{"formula": "molybdenum nickel boride (MoNiB₂)", "sg": "P2₁/m", "case": "neutral C at an interstitial site (Cᵢ), 32-atom simulation cell", "xc": "DFT (PBEsol)", "electronic density of states near the Fermi level (within about 0.4 eV) [states/eV per atom]": 0.332}
{"formula": "rock-salt GaAs", "sg": "Fm-3m", "xc": "SCAN+rVV10", "electronic density of states near the Fermi level (within about 0.4 eV) [states/eV per atom]": 0.487}